MoGeSi (space group P4/nmm) by DFT-r2SCAN -> rigidity modulus 171 GPa, Young's modulus 396 GPa